| compound | space group | method | mean atomic volume [Å³/atom] |
|---|---|---|---|
| AgZrO<sub>3</sub> | Im-3 | DFT-r2SCAN | 13 |
| BiSc<sub>2</sub>F<sub>3</sub> | P-1 | r²SCAN+rVV10 | 17 |
| Ca<sub>2</sub>RuO<sub>5</sub> | P-1 | DFT-r2SCAN | 16 |
| BiSb | C2/m | r²SCAN+D4 | 34 |
| LaTiAs2 | R-3m | r²SCAN+rVV10 | 22 |
| BiTi<sub>11</sub>N<sub>11</sub> | P4/nmm | DFT-r2SCAN | 11 |
| W<sub>4</sub>Si<sub>3</sub> | P4/nmm | DFT-r2SCAN | 14 |
| LuCuMn<sub>2</sub>O<sub>4</sub> | P-3m1 | r²SCAN+U | 14 |
| Zr2FeN | P63/mmc | DFT-PBEsol | 14 |
| TiVMn4Al2 | P4/mmm | DFT-r2SCAN | 14 |
| Ru2Si | Pnma | DFT-r2SCAN | 13 |
| Co2Sb2O5 | P21/c | r²SCAN+U+rVV10 | 15 |
| SrB<sub>6</sub>O<sub>10</sub> | P2<sub>1</sub> | DFT-HSE06 | 8 |
| CeCoB<sub>4</sub> | I4/mmm | DFT-r2SCAN | 10 |
| Mg<sub>3</sub>O<sub>2</sub>(TeO<sub>3</sub>) | P-1 | r²SCAN+rVV10 | 12 |
| Ga2MoO6 | P-31m | DFT-r2SCAN | 10 |